First-principles data

According to r²SCAN, WV$_{2}$CrN$_{4}$ in P$\bar{6}$m2 (+1.5% axial strain in the [0001] direction) has a density of states within about 0.2 eV of the Fermi level of 0.569 states/eV per atom, an energy relative to the unstrained cell of 4.756 meV/atom and a uniaxial stress, positive in tension of 11.63 GPa.
According to rMS-RPBEl, AlNi$_{4}$U in F$\bar{4}$3m has a density of states within about 0.2 eV of the Fermi level of 1.465 states/eV per atom.
According to GGA-PBEsol, Sn$_{3}$GaPd$_{2}$Sc$_{3}$ in P$\bar{6}$ (cell parameters taken from Sc$_{3}$Pd$_{2}$Al$_{3}$Ga) has a density of states within about 0.2 eV of the Fermi level of 0.401 states/eV per atom.
At the r²SCAN level, Ti$_{2}$P$_{2}$O$_{9}$ in P2$_{1}$/c (+0.8% axial strain in the [010] direction) (remark: doubtful) shows a mean electron mass of 5.56 m_e.
At the GGA-PBEsol level, AlAgZr in P$\bar{6}$2m (cell parameters taken from ZrPtAl) shows a mean distance to the nearest neighbour of 2.674 Å and a mean distance from the Ag site to its 9 nearest neighbours of 2.730 Å.
According to SevenNet-l3i5 (machine-learned potential), Pt$_{3}$NiS$_{4}$ in Fmmm has a volume of 18.3 Å³/atom.
At the mBJ level, CuYS$_{2}$ in P3m1 shows a calculated smallest direct gap of 2.257 eV.
According to GGA-PBEsol, Cd2SnGeP2Sb2 in C2 has a bulk modulus of 54 GPa.